Compound, Symmetry, Functional, ΔEf [eV atom⁻¹]
Pd5Se2, "C2/c, monoclinic", r²SCAN, -0.2
Rb4W4O13, P4/mmm, r²SCAN, -2.3
Cs2ZrO3, "Cmcm, orthorhombic", HSE, -2.5
KBa7Bi2SbTe3, "P1, triclinic", r2SCAN+rVV10, -1.6